Simulation summary

| crystal | symmetry | system | functional | result |
|---|---|---|---|---|
| monoclinic WO₂ | #14 | - | LDA | DOS within ~0.4 eV of E_F 0.209 states/eV per atom |
| SiGe5Sb8 | Pm | - | PBEsol | DOS within ~0.4 eV of E_F 0.314 states/eV per atom |
| trigonal Hf₃Mo₃CN₅ | #156 | - | AM05 | DOS within ~0.4 eV of E_F 0.493 states/eV per atom |
| orthorhombic HfWSiGe | #47 | - | PBEsol | DOS within ~0.4 eV of E_F 0.529 states/eV per atom |
| Ta3Si4C5Ge2 | Cm | - | rev-vdW-DF2 | DOS within ~0.4 eV of E_F 0.307 states/eV per atom |
| HfMo2N3 | C2/m | - | WC | DOS within ~0.4 eV of E_F 0.361 states/eV per atom |
| monoclinic Pt₄S₃Se₃Te₂ | #6 | - | LDA | DOS within ~0.4 eV of E_F 0.432 states/eV per atom |
| W2MoO9 | P4/mmm | at 2 GPa | PBEsol | DOS within ~0.4 eV of E_F 0.220 states/eV per atom |
| Hf2ZrCN2 | C2 | +2.4% biaxial strain in the (001) plane | PBE | DOS within ~0.4 eV of E_F 0.279 states/eV per atom; average in-plane normal stress (+ tensile, − compressive) 11.32 GPa |
| PdCl2 | Pnnm | on the lattice of CrCl2 | PBE | DOS within ~0.4 eV of E_F 0.471 states/eV per atom |
| cubic LiAg₃O₂ | #224 | keeping the Na₃LiO₂ lattice | r2SCAN | DOS within ~0.4 eV of E_F 0.464 states/eV per atom |
| monoclinic Ga₅AlN₅As | #8 | - | PBE | DOS within ~0.4 eV of E_F 0.051 states/eV per atom |